DFT results

Formula  System  Method  Remark  As-N bond length (3 nearest N atoms) [Å]  As–N bond-stretching force constant (3 nearest N neighbours) [eV/Å²]  As–N distance (4th nearest N atom) [Å]  Spring constant along the line from arsenic to the 4th closest nitrogen atom [eV/Å²]
hexagonal GaN  As-for-Ga substitution, charge state q = 0  r²SCAN  -  1.94  8.1  2.72  0.3
zinc blende BN  As-for-B substitution, charge state q = 0  HSE  from a small supercell, whose images affect the defect strongly  1.79  20.7  1.94  5.9